[GGA-PBEsol] C11b PdTi2, gallium incorporated on the palladium sublattice, on 1 of 9 sublattice sites: density of states within about 0.4 eV of the Fermi energy = 0.810 states/eV per atom
[GGA-PBEsol] Bi3Ba6O2 [I4/mmm, No. 139]: density of states within about 0.4 eV of the Fermi energy = 0.638 states/eV per atom
[vdW-DF2] Sr2IrNiO6 [I4/m]: density of states within about 0.2 eV of the Fermi energy = 0.257 states/eV per atom, spin polarization P close to the Fermi level = 39.64 %, max. atomic spin moment m_s = 1.655 μ_B
[r²SCAN+SOC] filled skutterudite Pt4ThGe12, silver incorporated on the platinum sublattice, on 1 of 8 sublattice sites (remark: doubtful: it includes the strain energy of another functional's geometry): energy of substitution = 2.07 eV
[HSE03] Ca4O3F2 [C2/m]: theoretical VBM–CBM gap = 5.40 eV
[MS0] LiCrSe2 [P-3m1], (10-10) surface, 9.5 Å film: total magnetic moment per atom = 0.75 μ_B/atom
[HSE] Cs4HClBr2 [P2/m], neutral Br vacancy (site 2 of 2), 32-atom cell: theoretical max. energy gap near E_F = 2.812 eV, theoretical HOMO-LUMO energy gap ΔE_HL = 0.693 eV, net spin magnetization integrated over the cell = 1 μ_B, max. atomic spin moment m_s = 0.018 μ_B
[LDA] (10-11) CrV4 surface [R-3m, No. 166], 6.9 Å slab: WF = 3.90 eV
[r²SCAN] Sn3AgAu3 [R-3, No. 148]: ΔE_f = -0.06 eV/atom
[HSE] (100) CuPdSrGe2 surface [I-4m2, No. 119], 8.6 Å slab: WF = 3.88 eV
[GGA-PBEsol] ZnTi6As2 [P-62m, No. 189]: volume per atom = 15.6 Å³ per atom
[HSE] WNbTa4P6 [Imm2, No. 44], neutral phosphorus vacancy defect (next to 1 Nb and 5 Ta), relative to the pure elements, supercell of 36 atoms (remark: doubtful: it includes the strain energy of another functional's geometry): ΔE_f = 4.90 eV
[rVV10] RhPCl2 [P3m1, No. 156], 2D slab, 1 ML: energy of cleavage = 0.35 J/m^2
[TASK] Sr4SbAsBr2 [P21/m, No. 11]: theoretical VBM–CBM gap = 2.28 eV
[r²SCAN+D3(BJ)] Al2InN3 [Cc, No. 9]: theoretical E_g^dir = 2.582 eV
[PET-OMAD-S (machine-learned potential)] Pd8Al7Ir [P1], far pair (remark: doubtful: the cell, or its vacuum, may be too small for this result): E_int of the pair (< 0 for attraction) = 0.087 eV
[HSE] 3R-CuYO2, titanium incorporated on the yttrium sublattice, on 1 of 7 sublattice sites (remark: doubtful: it includes the strain energy of another functional's geometry): energy of substitution = 2.04 eV
[GW (G0W0 from PBE)] Au4InTlK2I8 [P222, No. 16] (remark: doubtful: the step to a band edge, which was taken from another method's bands, may not hold here): theoretical VBM–CBM gap = 3.51 eV
[r²SCAN] CaTlTeI, S substituting for I in a sheet, 1 in 9 (remark: doubtful): electron affinity = 5.96 eV
[HSE12s] AlNiCoFe [F-43m, No. 216], iridium incorporated on the cobalt sublattice, on 1 of 8 sublattice sites: density of states within about 0.4 eV of the Fermi energy = 0.119 states/eV per atom, spin polarization P close to the Fermi level = 70.18 %, net spin magnetization integrated over the cell = 48 μ_B, max. atomic spin moment m_s = 3.683 μ_B
[optPBE-vdW] (100) MnMg2Se3 surface [Imm2, No. 44], 8.4 Å slab (remark: not the ground state): total magnetic moment per atom = 0.83 μ_B/atom
[GGA-PBEsol] Sn3Ag5Pd4 [P3m1, No. 156], arsenic incorporated on the tin sublattice (next to 6 Ag and 6 Sn), on 1 of 12 sublattice sites: density of states within about 0.4 eV of the Fermi energy = 0.359 states/eV per atom
[HISS] Sc4C2Bi [R-3m, No. 166], germanium incorporated on the bismuth sublattice, on 1 of 4 sublattice sites: density of states within about 0.4 eV of the Fermi energy = 0.374 states/eV per atom
[r²SCAN+D3(BJ)-ATM] Mg2SSe [I-42d], I substituting for S, 25% I: net spin magnetization integrated over the cell = 1 μ_B, max. atomic spin moment m_s = 0.054 μ_B
[HSE] CdPb2O2Cl2 [C2/m, No. 12], 2D slab, 1 ML: electron affinity = 2.38 eV
[HSEsol] (100) Cs5H4Br surface [C2/m, No. 12], 13.2 Å slab: theoretical E_g^dir = 3.155 eV
[r²SCAN] AlCoTi2 [R3m, No. 160]: total magnetic moment per atom = 0.29 μ_B/atom
[OFR2] NbTi5C2N4 [P3m1, No. 156], neutral titanium vacancy defect (site 4 of 5), relative to the pure elements, supercell of 48 atoms (remark: doubtful: it includes the strain energy of another functional's geometry): ΔE_f = 3.64 eV
[r²SCAN] (10-11) ditantalum nitride surface [P-31m, No. 162], 6.7 Å slab: surface energy σ = 3.05 J/m^2
[r²SCAN+rVV10] Al3Cu2Pt3 [P4mm, No. 99], cadmium incorporated on the copper sublattice (next to 8 Al and 4 Pt), on 1 of 8 sublattice sites: energy of substitution = 0.81 eV
[PET-OMAD-S (machine-learned potential)] Pt2Cd2SiGe [Pmc21, No. 26] (remark: doubtful: it relaxed to a cell whose proportions differ from the given one's by over 8%): v_t (polycrystal) = 1.594 km/s, θ_D^el = 208.8 K
[r²SCAN+rVV10] hexagonal GeSb4Te7 [P-3m1], Ti substituting for Ge, 1 in 4 (remark: doubtful: the moment doesn't fit the electron count, so bands are partly filled on this k-mesh): net spin magnetization integrated over the cell = 1.899 μ_B, max. atomic spin moment m_s = 1.366 μ_B